- InGaAsP (Pm): HSE03 theoretical E_gap 0.77 eV
- Cd₆S₃Se₂Te (Cm), -1.5% [001] uniaxial strain: PET-OMat-S (machine-learned potential) volume 28.8 Å^3/atom
- molybdenum disulfide, 2D sheet, in-plane strain: +1.6%, biaxial: DFT (PBEsol) (remark: without LO-TO splitting) highest phonon wavenumber at q = 0 (without LO–TO splitting) 465 cm-1
- AgCuAl (P3m1): optB88-vdW volume 15.4 Å^3/atom
- cubic perovskite VSrO₃, magnetic ordering: ferromagnetic: LDA (VWN) theoretical E_gap 0.00 eV
- rhodochrosite (manganese carbonate) (R3̄c): PBE+U net spin moment 0.00 μ_B/atom
- SnGeSi₂O₈ (Pmmm): MACE-MPA-0+D3(BJ) (machine-learned potential) bulk modulus B_0 235 GPa
- Al₂GaScP₄ (P4/mmm), biaxial ε_∥ = +1%, (001) plane: GFN1-xTB (tight binding) volume 17.3 Å^3/atom
- HfGeSi₂O₈ (I4̄m2), constrained to the HfSnSi₂O₈ lattice: DFT (PBE) harmonic mean of the directional hole effective masses 2.590 mₑ
- rutile hafnium oxide, starting space group Imma: DFT (PBEsol) theoretical E_gap 3.89 eV [expt.: HfO2 (monoclinic, P21/c): band gap 5.7 eV]
- NbGaO₂Se₂ (Cmmm): DFT (PBEsol) ΔE_f -1.22 eV/atom
- MoReS2Se2 (P3m1): DFT (PBEsol) electronic density of states near the Fermi level (within about 0.2 eV) 0.473 states/eV per atom